HSE predicts that O on N's site next to O on N's site in h-BN (space group P63/mmc) (at the measured lattice, charge -1, spin 1/2, about C1 symmetry, nucleus: B with 3 N at 1.44 to 1.45 Å, 2.3 Å from the atom with the most spin) (remark: in a test radical the isotropic part was over 25% off the all-electron value) has an A(¹¹B) principal value (smallest in magnitude) of 5.12 MHz, an intermediate-magnitude principal value of the ¹¹B hyperfine tensor of 6.20 MHz, a largest-magnitude principal value of A(¹¹B) of 10.4 MHz and a core spin-polarisation contribution to the ¹¹B Fermi contact term of -2.46 MHz.